[transition-state theory on HSE06-D3(BJ)//r2SCAN+rVV10] amorphous SiO2 with 4.1 OH per nm², carrying the product of O-H* + CoCp(CO)2 → O-Co(CO)2* + CpH, reaction Co(CO)2* + H2 → Co(CO)(H2)* + CO, 1.45 nm² cell, gas at 10 Pa (remark: not checked against measurements; one patch of a glass that a learned potential made; the precursor's own reaction is doubtful; the slab has a lower form): Arrhenius activation energy of desorption of the gaseous product (250 °C) = 0.16 eV, log10 of the rate constant of desorption of the gaseous product in s⁻¹ (250 °C) = 12.8